Task: estimate the PET-OMat-S+D3(BJ) (machine-learned potential) result for InGa3Al2N6 (space group Cm) (-2% biaxial strain in the (001) plane).
Answer: volume per atom 11.5 Å^3/atom

Task: estimate the PW91 result for the zirconium indium aluminum carbide Zr4InAlC2 (space group No. 187).
Answer: volume per atom 17.9 Å^3/atom

Task: estimate the rigid-ion Morse (force field) result for the strontium titanium tin oxide Sr2TiSnO6 (space group No. 127).
Answer: volume per atom 12.7 Å^3/atom

Q: What does PBEsol give for In4As3P (space group No. 215) (uniaxial strain ∥ [001]: +0.75%)?
A: The volume per atom is 27.6 Å^3/atom.